First-principles data

r2SCAN predicts that Rb4YSc3S8 in R-3m, rhombohedral has an atomic volume of 25 Å3/atom.
r2SCAN gives MgAl2CS2 in P-3m1, trigonal an ion-clamped dielectric constant (r²SCAN) of 6.14.